DFT results

At the r2SCAN level, Ag4AuSn (C2) (-3.6% uniaxial strain along [001]) shows a density of states within about 0.2 eV of the Fermi level of 0.271 states/eV per atom and a uniaxial stress, positive in tension of -2.329 GPa. According to HISS, Mn2FeGa (P4/mmm) (remark: doubtful: it relaxed to a cell whose proportions differ from the given one's by over 8%; without LO-TO splitting) has a top optical phonon of 242 cm⁻¹. At the WC level, ScAl2N3 (I-4m2) shows a shear modulus (Hill average) of 67.82 GPa, a Young's modulus (Hill average) of 180.4 GPa, an elastic constant C11 of 323.6 GPa, an elastic constant C12 of 54.25 GPa and an elastic constant C13 of 148.5 GPa. According to PET-OMat-S (machine-learned potential), CdSiBi2 (I-42d) ([100] axis strained by +2%, remaining dimensions unchanged) has an energy relative to the unstrained cell of 1.971 meV/atom and a uniaxial stress, positive in tension of 0.894 GPa. According to HSE06+D3(BJ), rhombohedral tungsten(IV) sulfide (uniaxial strain ε = +1.2% along [1-100]) has a calculated band gap of 1.5 eV. When unstrained WS2 (3R, R3m) is measured, the optical gap is 2.07 eV. At the r2SCAN level, KBaYWO6 (F-43m) shows a density of 6.226 g/cm³, a mean distance to the nearest neighbour of 2.168 Å, a lattice constant a of 8.347 Å and a mean distance from the Y site to its 6 nearest neighbours of 2.242 Å. At the HSE06+D3(BJ) level, Hf2TaSe4Te2 (C2/m) shows an energy of formation of -1.1 eV per atom. According to PBEsol+U, tricopper nitride (Pm-3m) ((001) in-plane biaxial strain of +0.75%) has a lowest optical phonon at the zone centre (negative if imaginary) of 94.87 cm⁻¹. At the PBEsol level, HfScCu (P4/nmm) (in the unit cell of HfTiCu) (remark: doubtful: two programs disagree under PBEsol) shows a resistivity times mean free path, ρλ (in the basal plane) of 11.10 10⁻¹⁶ Ω m² and a resistivity times mean free path, ρλ (along c) of 21.53 10⁻¹⁶ Ω m². At the HSE06 level, Na2CaCl4 (C2/m) shows a volume of 26 Å³ per atom. According to HSE06, TiRuAl2 (F-43m) ((001) in-plane biaxial strain of +2.4%) has a calculated smallest direct gap of 0.985 eV. At the HSE06 level, Cd4SnSb (P4/mmm) (in the unit cell of Mg4SnSb) shows a density of states within about 0.2 eV of the Fermi level of 0.340 states/eV per atom. At the N12 level, TiZrMo2Si2 (I4mm) shows an energy of formation of -0.7 eV per atom. According to r2SCANh, ScAuO2 (R-3m) has a calculated smallest direct gap of 2.986 eV. According to PBEsol, VFeRhPt (Pmmm) (+0.5% uniaxial strain along [001]) (remark: doubtful) has a lowest optical phonon at the zone centre (negative if imaginary) of 104.5 cm⁻¹. According to r2SCAN, Nb6Cr (C2/m) (uniaxial strain ε = -1% along [100]) has a density of states within about 0.2 eV of the Fermi level of 1.191 states/eV per atom, an energy relative to the unstrained cell of 0.327 meV/atom and a uniaxial stress, positive in tension of -1.042 GPa.